{"compound": "IrGe4", "space_group": "P3121", "system": "Sc_Ir defect, substituted fraction x = 1/6", "method": "DFT (r2SCAN)", "substitution energy [eV]": 1.9}
{"compound": "BaRh3B2", "space_group": "P6/mmm", "system": "Au_Rh defect, substituted fraction x = 1/18", "method": "vdW-DF2", "remark": "doubtful: it includes the strain energy of another functional's geometry", "substitution energy [eV]": 1.8}